Calculated properties

Calculations on a sheet of In4Te2SeS (Cm) (2 layers) with PBEsol+D3 (remark: doubtful) yield an electron affinity of 4.16 eV. Calculations on the Co5Ir(010) surface (No. 65) (film 21.0 angstroms in thickness) with DFT (PBEsol) yield a density of states within about 0.2 eV of the Fermi level of 1.481 states/eV per atom, a spin polarisation near the Fermi level of -31.79 % and a largest spin moment on one atom of 1.762 μB. With PET-OMat-S (machine-learned potential), we obtain for the AgBr2Cu(11-20) surface (No. 156) (film 4.2 angstroms in thickness) a surface energy of 0.06 J/m². With DFT (PBEsol), we obtain for Y substituting for Ca (site 2 of 2) in BaSrCa2Sn2 (Pmn21) (1 in 8) a lattice constant a of 5.188 Å, a lattice constant b of 8.498 Å, a lattice constant c of 9.519 Å, a mean distance from the doped site to its 4 nearest neighbours of 3.114 Å and a change in volume per atom of -0.667 %. Calculations on AlCu3 (No. 59) with PET-MAD-S 1.6 (machine-learned potential) yield a volume of 12.0 Å³ per atom. With DFT (PBEsol), we obtain for a neutral V_Zn center (site 3 of 5) in Mg2O7Zn5 (No. 160) (supercell of 42 atoms) (remark: doubtful: the moment doesn't fit the electron count, so bands are partly filled on this k-mesh) a net spin moment of the cell of 1.75 μB and a largest spin moment on one atom of 0.304 μB. Calculations on a sheet of PbSe2SnTe (No. 160) (thickness 1 layer) with DFT-LDA (remark: doubtful) yield a work function of 5.58 eV. Calculations on the B27 titanium monosilicide(001) surface (film 10.0 angstroms in thickness) with PET-OMat-S (machine-learned potential) yield a surface energy of 2.31 J/m². Calculations on the AlIn2Sb3(100) surface (No. 119) (film 9.1 angstroms in thickness) with HSE06@PBE yield a calculated band gap of 1.24 eV. With DFT (PBEsol), we obtain for a neutral V_Ti center in MoN2Ti (No. 194) (supercell of 32 atoms) a mean outward shift of the defect site's first shell of neighbours of 0.090 Å and a largest shift of a host atom of 0.153 Å. Measurements on H2ZnO2 (P-3m1) find a = 3.194, c = 4.714 Å (CdI2 type (C6), high-pressure form, synthesised above 120 kbar at 400 C, X-ray powder diffraction) and a density of 4 g/cm³ (CdI2 type (C6), high-pressure form, powder, synthesised above 120 kbar at 400 C). Calculations on H2ZnO2 (P-3m1) with PBE+D3(BJ) yield a lattice constant a of 3.219 Å, a lattice constant c of 4.546 Å, a density of 4.046 g/cm³, a mean distance to the nearest neighbour of 1.203 Å and a mean distance from Zn to its 6 nearest neighbours of 2.127 Å. Calculations on Ni3RuSi8 (No. 221) with PET-OMat-S (machine-learned potential) yield a formation energy of -0.37 eV per atom.